DFT results

- cyclo[CCCH₂CH₂CCHCH₂CH₂]* → cyclo[CCCH₂CH₂CHCCH₂CH]* + H* on Ir(211): rev-vdW-DF2 r(C···H) of the scissile bond in the transition structure 1.57 angstrom, magnitude of the TS imaginary frequency with the slab atoms held fixed 784 cm-1, net charge on the adsorbate at the saddle point (Bader partitioning) -0.40 e, ZPE(TS) − ZPE(reactant state) -0.15 eV
- cubic Laves phase Au₂Pb, geometry optimized at the r²SCAN level: HSE06 + Boltzmann transport with a constant mean free path (remark: not checked against measurements) relative resistivity change in a transverse magnetic field (orbital effect, averaged over three axes, B times mean free path of 100 T nm) 6.3 %, relative resistivity change in a transverse magnetic field (orbital effect, averaged over three axes, B times mean free path of 1000 T nm) 210 %, orbital magnetoresistance with field parallel to current (average of three axes, B times mean free path = 100 T nm) 2.1 %, orbital magnetoresistance with field parallel to current (average of three axes, B times mean free path = 1000 T nm) 26 %
- one Ne atom on free-standing monolayer h-BN with a triangular nine-atom hole (six B and three N) whose 9 rim atoms each carry one H, in its physisorption well: r2SCAN+rVV10 perpendicular distance to the sheet mid-plane 1.34 angstrom, lateral dist. to defect center 0.85 angstrom, Ne Bader charge -0.01 e, closest Ne···H contact distance between guest and sheet 2.59 angstrom, closest Ne···N contact distance between guest and sheet 3.24 angstrom, maximum atomic displacement in the sheet 0.02 angstrom
- oxygen vacancy (V_O) close to the interface between amorphous Al₂O₃ and amorphous In₃GaZn₂O₈, distance to interface 1 = 1.1 Å, in a-In₃GaZn₂O₈, nearest neighbors 1 × Ga, 1 × In, 1 × Zn: HISS (remark: one site in one model; includes a wider rearrangement of the stack; not converged with the cell's size; a lower structure may be missing; the same calculation in HSE06 missed its lab check) defect effective U parameter centered on charge state +1 -0.55 eV
- gaseous BeCl, name: beryllium monochloride: ωB97X-D3(BJ) internuclear separation R(Be–Cl) 1.816 angstrom
- gaseous ZnCl(NEt2), name: chloro(diethylamido)zinc: ωB97X-D3(BJ) zero-point energy correction 3.815 eV
- reaction SiCl₂(OSiH₃)(g) → SiCl(OSiH₃)(g) + Cl(g): PBE0-D3(BJ)//ωB97X-D3(BJ) (remark: not checked against measurements) dissociation energy at 0 K 2.93 eV
- the gas-phase dissociation [AlBr3]2 → AlBr3 + AlBr3: ωB97M-V//ωB97X-D3(BJ) (remark: not checked against measurements) dissociation energy at 0 K 1.23 eV
- amorphous CaMgSi2O6, reaction Ca-O + H2O → Ca-OH + H-O of one molecule with one Ca-O bond, at one 2.36 Å bond picked as typical, with the attacked Ca bonded to 6 O, and the leaving O to 1 Si, 1 Mg and 1 Ca at angles of 104° and 129° to the bond: PBE0-D3(BJ) on r2SCAN+rVV10 geometries (remark: a learned potential made the glass) calculated E_g(Γ) before the molecule arrives 6.39 eV, calculated Γ-point band gap of the supercell in the pre-reaction complex 6.49 eV
- Mo(110) surface with a 1/2 ML (2×1) oxygen overlayer in threefold sites, N atom (in C9H17HfN2; bonded to 2 C and Hf) of reacted HfCp(NMe2)3 (split into C9H17HfN2 (on Mo and O) and C2H6N (on Mo)), surface concentration Γ = 0.89 nm⁻²: RPBE ΔSCF on r2SCAN+rVV10 geometries (remark: not checked against measurements; other products may be lower; the hole is probably overscreened in this small cell) E_B(N 1s) + Φ(adsorbate-free surface) − E_B(N 1s, N bonded to 2 C and Hf in gas-phase HfCp(NMe2)3) -0.07 eV
- gaseous (tert-butylimido)tris(diethylamido)niobium (Nb(NtBu)(NEt2)3), C atom (bonded to 3 H and C; the lower in binding energy of 2 such; one of 3 alike), isolated, in vacuum: r2SCAN on r2SCAN+rVV10 geometries Bader charge on C in the ground state 0.03 e, atoms-in-molecules (AIM) charge on C with the core vacancy present and its charge counted -1.09 e
- 4H-SiC (P63mc), As on Si's site next to interstitial O, 4H polytype, charge -1, on the Si site with 4 C at 1.88 to 1.89 Å, atom: O with 3 Si at 1.73 to 1.74 Å, part of the defect: r2SCAN meta-GGA ground-state Bader charge of O -1.70 e
- an O vacancy in amorphous In-Zn oxide (In:Zn = 1:1): HISS (remark: a learned potential made the glass; not checked against measurements; some of its traps are shallow in r2SCAN, and may ionise in a larger cell) spread (σ) between samples of the ε(+2/0) level, each charge at its own most stable site 0.12 eV
- aniline adsorbed on β-Si3N4(0001) with 6.0 OH and 6.0 NH per nm², molecular adsorption, coverage 0.67 nm⁻²: r2SCAN+rVV10 (remark: the surface is metastable, as it has a lower form) shortest N-H···O hydrogen bond length, from adsorbate H to acceptor O 2.04 angstrom, largest C-N bond length change, adsorbed minus free molecule -0.017 angstrom
- 5-atom rhodium cluster on the bare (001) face of β-Mo₂N, lowest-energy non-flat-lying structure: DFT (PBEsol) minimum Rh-Rh interatomic distance in the cluster 2.46 angstrom, closest contact with a surface N atom 1.94 angstrom, net atomic charge summed over the cluster, Bader method -1.72 e, cluster net spin magnetic moment from Hirshfeld analysis 0.0 Bohr magnetons, adhesion energy of the cluster to the support, without cluster relaxation energy (positive = attractive) 16.18 eV
- alpha-alumina (R3̄c), V_{Al} center, charge +1, spin 1, about C1 symmetry, nucleus: Al with 6 O at 1.81 to 2.00 Å, 1.93 Å from the atom with the most spin: r2SCAN on HSE06 geometries (remark: the state is in doubt; the isotropic part lacks core polarization) ²⁷Al Fermi contact coupling A_iso -9.46 MHz, ²⁷Al dipolar hyperfine coupling b (A_∥ = a_iso + 2b) 0.49 MHz
- one Sb dopant at a first-layer Ta lattice site of the Ta(110) slab: rev-vdW-DF2 (remark: this method missed its lab check on pure metals) E_form(Sb_Ta) with respect to SbH₃(g) − 3/2 H₂(g) and solid Ta -3.20 eV, impurity segregation energy, E(this site) − E(same site type 4.6 Å deep) -1.55 eV
- OH⁻ attack on the phosphosilicate glass (PSG) model cluster PO(OH)₂-OSi(OH)₃ in water with rupture of the P–O bond, 3 further explicit waters, etchant at 1 mol/L, an alternative to the lowest path found, dissociative path: r2SCAN-D4/SMD//B3LYP-D4 (remark: this method missed its lab check; rough, as a constrained structure stands in for a saddle) free energy of activation ΔG_act (25 °C, max. rise from reactants or any prior minimum) 131.4 kJ mol⁻¹
- elementary step SiHCl₂* → SiHCl* + Cl* on the Si-terminated (011) surface of PtSi (axes b < a < c): harmonic transition-state theory on r2SCAN+rVV10//rev-vdW-DF2 (remark: the same calculation in rev-vdW-DF2 missed its lab check on barriers; no saddle was found on the path) log₁₀ of the forward rate constant k_f (s⁻¹) at 200 °C 9.1, log₁₀ of the forward rate constant k_f (s⁻¹) at 300 °C 9.9, log₁₀ of the forward rate constant k_f (s⁻¹) at 400 °C 10.4, log₁₀(k_−1/s⁻¹), reverse step, per site with θ = 1 for each reacting adsorbate, T = 300 °C 7.0
- the reaction CH2N* → HCN* + H* on Si-terminated HfSi(210) (axes b < c < a): optB88-vdW//rev-vdW-DF2 (remark: not checked against measurements) reaction energy relative to isolated adsorbed species, without coadsorbate interactions 0.73 eV
- NH₂O⁻ attack on a Ge(SiH₃)(OH)₂-SiH₃ cluster representing SiGe with Ge–Si bond rupture in aqueous medium, 3 extra explicit H2O, [etchant] = 1 M, associative pathway: PBE0-D3(BJ)/SMD//B3LYP-D4 (remark: this method missed its lab check; ωB97M-V's barriers for Ge and SiGe are far above those from measured etch rates) free energy of activation ΔG_act (25 °C, max. rise from reactants or any prior minimum) 87.7 kJ mol⁻¹, log10 of the pseudo-first-order Eyring rate constant per bond in s⁻¹ at 25 °C and 1 mol/L etchant -2.6
- the gas-phase dissociation ZnMe(OCH2CF3)⁻ → Zn(OCH2CF3) + CH3⁻: ωB97M-V//ωB97X-D3(BJ) (remark: not checked against measurements) energy change on dissociation at 0 K 3.35 eV
- a free-standing (110) film of 8 cation layers cut from cubic (Fm-3m) ZrO2, bare: r2SCAN+rVV10 (remark: not checked against measurements; the film left that phase as it relaxed, and what it became depends on the search) surface excess stress per side of the slab, parallel to the 5.08 Å cell axis (negative if compressive) -9.65 N/m, half the slab's total excess 2D stress perpendicular to the 5.08 Å lattice vector (tensile positive) 6.84 N/m, magnitude of the excess shear force per unit length per face along the 5.08 Å cell edge 0.06 N/m
- amorphous oxide of In and Zn in the atomic ratio 1:5, O atom (bonded to 4 Zn; 3.90 Å from the defect) at interstitial H (charge +1; as a hydroxyl; nearest metals Zn at 2.5 Å, Zn at 2.5 Å, Zn at 2.6 Å, Zn at 2.7 Å and Zn at 2.8 Å): r2SCAN meta-GGA (remark: not checked against measurements; a learned potential made the glass; includes a lasting rearrangement of the glass; without the cell's charged background, about 0.2 eV higher per unit of positive charge; with the core hole its sign may differ) initial-state contribution to the O 1s binding energy shift from the average over O atoms in the defect-free film 0.38 eV, initial-state contribution to the O 1s binding energy shift, referenced to the same atom with no defect present 0.00 eV